First-principles data

YTaO4(110) surface [I41md], 9.8 Å film
functional: hybrid DFT (HSE06)
mean distance to the nearest neighbour: 1.946 Å
distance between the film's outermost nuclei: 9.377 Å
shortest distance between two atoms: 1.825 Å

WMo9(110) surface [P4/mmm], 6.6 Å film
functional: DFT (r2SCAN)
mean distance to the nearest neighbour: 2.662 Å
distance between the film's outermost nuclei: 4.336 Å
shortest distance between two atoms: 2.649 Å

SrZn2In(11-20) surface [R3m], 6.6 Å film
functional: DFT (r2SCAN)
mean distance to the nearest neighbour: 2.791 Å
distance between the film's outermost nuclei: 4.604 Å
shortest distance between two atoms: 2.494 Å

RhPt4(110) surface [I4/m], 4.4 Å film
functional: DFT (r2SCAN)
mean distance to the nearest neighbour: 2.657 Å
distance between the film's outermost nuclei: 3.143 Å
shortest distance between two atoms: 2.638 Å

SrNiGe2(11-20) surface [R-3m], 4.0 Å film
functional: DFT (r2SCAN)
mean distance to the nearest neighbour: 2.586 Å
distance between the film's outermost nuclei: 2.132 Å
shortest distance between two atoms: 2.358 Å

CaMgAuIn, (110) thin film, about 12 Å thick (on the ordered crystal's own axes), with Cd for the outermost In
functional: DFT (PBEsol)
mean distance to the nearest neighbour: 2.795 Å
height between the outermost atoms: 11.10 Å
distance from a replaced site to the nearest atom of the rest of the film: 2.754 Å

OsTe2 [Pnnm], (100) surface, 5.3 Å film
functional: DFT (r2SCAN)
mean distance to the nearest neighbour: 2.541 Å
distance between the film's outermost nuclei: 5.083 Å
shortest distance between two atoms: 2.540 Å

Hf6Sb2As(10-10) surface [P-62m], 12.9 Å film
functional: DFT (r2SCAN)
mean distance to the nearest neighbour: 2.786 Å
distance between the film's outermost nuclei: 11.11 Å
shortest distance between two atoms: 2.671 Å